Calculated properties

Calculations on Ni3Mo5N8 [P63/mmc, #194] with r2SCAN yield a B0 of 301 GPa.
Calculations on Zr2Co2NiCuAl2 [R3m] with PBEsol yield a B0 of 166 GPa.
Calculations on MgPtTe [F-43m, #216] with r2SCAN+rVV10 yield a B0 of 102 GPa.
Calculations on BiNiO2F [Imma, #74] with r2SCAN+rVV10 yield a B0 of 121 GPa.
Calculations on Ti3Fe5Co4Si4 [Fm-3m, #225] with r2SCAN yield a B0 of 220 GPa.
With r2SCAN, we obtain for LiZr6TiB16 [P6/mmm] a B0 of 228 GPa.
Calculations on Mo2FeBe2 [P4/mbm, #127] with r2SCAN yield a B0 of 209 GPa.
With r2SCAN+U, we obtain for Cu2WReO6 [R-3] a B0 of 233 GPa.